First-principles data

RbSbSn (space group R3m, no. 160) by HSE06 => calculated band gap 0.83 eV